Computed values

Formula & Space group & System & Method & Remark & Result \\
\hline
ScTaC2 & R-3m & - & DFT-r2SCAN & - & near-Fermi-level density of states (DOS, window half-width ≈ 0.2 eV) 0.125 states/eV per atom; Drude plasma energy ħω_p averaged over directions 3.718 eV; basal-plane Drude plasma energy ħω_p 3.772 eV; ω_p ∥ c 3.607 eV; directionally averaged resistivity–mean free path product 25.78 10⁻¹⁶ Ω m²; ab-plane ρ × λ 25.25 10⁻¹⁶ Ω m² \\
Sn5S2Se2Te & R3m, no. 160 & +2.4% biaxial strain in the (10-10) plane & BLYP & doubtful: the gap is so narrow that the bands may be crossed or inverted & computed bandgap energy 0.11 eV \\